Simulation summary

Task: estimate the r2SCAN+rVV10 result for KGeVCl6 (11-20) (space group P312) (9.8 Å thick).
Answer: IP 6.02 eV

Q: What does HSE give for the (100) surface of YNiSiN (space group P4/nmm) (7.2 Å film) (remark: doubtful: it includes the strain energy of another functional's geometry)?
A: The E_surf is 1.75 J m-2.

Task: estimate the GGA-PBEsol result for NiTe (11-20) (space group R3m) (5.2 Å thick).
Answer: E_surf 0.69 J m-2

Q: What does HSE give for CaCo4As2 (001) (space group P42/mnm) (9.0 Å thick)?
A: The electron work function is 3.99 eV.

Task: estimate the LDA result for SrOs2O6 (10-11) (space group P-31m) (10.2 Å thick).
Answer: electron work function 4.81 eV

Q: What does r²SCAN give for RhAu3Cu4 (space group C2/m)?
A: The ΔEf is -0.03 eV atom⁻¹.

Q: What does HSE give for the neutral Li interstitial in ordered MgGa1.5Al0.5O4 (space group C2/m) (28-atom supercell)?
A: The calculated max. energy gap near EF is 4.577 eV and the calculated gap between the highest occupied and lowest unoccupied levels is 0.000 eV.

Task: estimate the PBEsol+D3(BJ) result for LiO2Cl (space group P42/ncm).
Answer: direction-averaged hole mass mh (harmonic mean) 4.912 m_e

Q: What does AK13 give for a neutral vacancy on the P sublattice in SrBe2P2 (space group I4/mmm) (25-atom supercell)?
A: The calculated max. energy gap near EF is 1.262 eV and the calculated gap between the highest occupied and lowest unoccupied levels is 0.000 eV.

Q: What does r2SCAN+rVV10 give for an ultrathin sheet of MnCr2O8 (space group P-3) (thickness of 2 layers)?
A: The cleavage energy is 0.31 J m-2.

Task: estimate the M08-SO result for HgZnO2 (space group I-42d) (remark: doubtful).
Answer: calculated max. energy gap near EF 2.433 eV and calculated gap between the highest occupied and lowest unoccupied levels 2.433 eV

Task: estimate the r2SCAN+SOC result for a substitutional Cs impurity at the Ba site in Ba2Zn6Sn3 (space group P31m) (1/6 substitution).
Answer: density of electronic states g(E) within roughly 0.4 eV on either side of the Fermi level 0.241 states/eV per atom

Q: What does GGA-PBEsol give for InB5P3As3 (space group Cm)?
A: The density of electronic states g(E) within roughly 0.4 eV on either side of the Fermi level is 0.119 states/eV per atom.

Q: What does SOGGA give for WRu2 (space group C2/c)?
A: The density of electronic states g(E) within roughly 0.4 eV on either side of the Fermi level is 0.811 states/eV per atom.

Task: estimate the BEEF-vdW result for Ca substituting for Mn (5-fold site) in Mn3N2 (space group I4/mmm) (1 in 24) (remark: doubtful: it includes the strain energy of another functional's geometry).
Answer: substitutional energy -0.14 eV

Task: estimate the r2SCAN+D3(BJ)-ATM result for a neutral vacancy on the Sr sublattice in Sr2TiRuO6 (space group Fm-3m) (40-atom supercell).
Answer: density of electronic states g(E) within roughly 0.4 eV on either side of the Fermi level 0.142 states/eV per atom, electron spin polarization in an energy window around EF -90.25 %, net spin magnetic moment per cell 10 μ_B and maximum atom-resolved spin moment 1.488 μ_B

Q: What does HSE give for Ta3WRu2 (101) (space group P4/mmm) (6.0 Å thick) (remark: doubtful: it includes the strain energy of another functional's geometry)?
A: The E_surf is 3.43 J m-2.

Task: estimate the r2SCAN+SOC result for CaLa2Zn (001) (space group Immm) (6.1 Å thick).
Answer: electron work function 2.68 eV

Task: estimate the r2SCAN+SOC result for a neutral Cu-on-Ag antisite in Ti3AgCu4 (space group Pmm2) (32-atom supercell).
Answer: density of electronic states g(E) within roughly 0.4 eV on either side of the Fermi level 0.762 states/eV per atom

Task: estimate the HSE result for Sr substituting for Ba (4-fold site) in Ba3YSb3 (space group C2/c) (1 in 12).
Answer: calculated max. energy gap near EF 0.764 eV and calculated gap between the highest occupied and lowest unoccupied levels 0.764 eV

Q: What does r²SCAN give for a neutral vacancy on the Al sublattice (site 3 of 3) in Sr2MgAg3Al4 (space group P-4m2) (30-atom supercell)?
A: The density of electronic states g(E) within roughly 0.4 eV on either side of the Fermi level is 0.483 states/eV per atom.

Task: estimate the HSE result for a substitutional Au impurity at the Cu site in Li2CuRhO4 (space group P2/m) (1/4 substitution).
Answer: density of electronic states g(E) within roughly 0.4 eV on either side of the Fermi level 0.034 states/eV per atom, electron spin polarization in an energy window around EF -89.15 %, net spin magnetic moment per cell 4 μ_B and maximum atom-resolved spin moment 0.723 μ_B

Task: estimate the rev-vdW-DF2 result for a substitutional As impurity at the Se site (site 1 of 7) in ordered PtSe1.75Te0.25 (space group P3m1) (1/21 substitution).
Answer: substitutional energy 0.13 eV

Q: What does HSE give for cubic ZrAl3?
A: The density of electronic states g(E) within roughly 0.4 eV on either side of the Fermi level is 0.368 states/eV per atom.

Q: What does PET-MAD-S 1.6 (machine-learned potential) give for a substitutional Al impurity at the Pt site (5-fold site) in LaPt2Ga (space group Pnma) (1/16 substitution)?
A: The substitutional energy is 1.12 eV.

Task: estimate the r²SCAN result for Fe3Ir8 (100) (space group C2/m) (4.1 Å thick).
Answer: magnetization M 1.07 μ_B/atom

Task: estimate the r2SCAN+D3(BJ)-ATM result for a substitutional Cd impurity at the In site in InNbO4 (space group P2/c) (1/4 substitution).
Answer: net spin magnetic moment per cell 1 μ_B and maximum atom-resolved spin moment 0.155 μ_B

Q: What does GGA-PBEsol give for a substitutional Ru impurity at the Fe site in LiFeAl2O6 (space group C2/m) (1/5 substitution) (remark: not the ground state; doubtful: two programs disagree under PBEsol)?
A: The substitutional energy is 1.21 eV.

Q: What does HSE give for NbGaF6 (space group P312)?
A: The calculated max. energy gap near EF is 4.162 eV and the calculated gap between the highest occupied and lowest unoccupied levels is 4.162 eV.

Q: What does r2SCAN+D3(BJ) give for BaAgF6 (010) (space group C2/m) (11.5 Å thick)?
A: The electron work function is 7.92 eV.

Q: What does r²SCAN give for LaPt2Zn2 (100) (space group I4/mmm) (8.0 Å thick)?
A: The electron work function is 3.75 eV.

Q: What does BEEF-vdW give for Hf3Ga3Al4Tl2 (space group F222)?
A: The density of electronic states g(E) within roughly 0.4 eV on either side of the Fermi level is 0.308 states/eV per atom and the mixing energy relative to HfGaAl2 and HfGaTl2 in the I4/mmm structure is 41.51 meV per atom.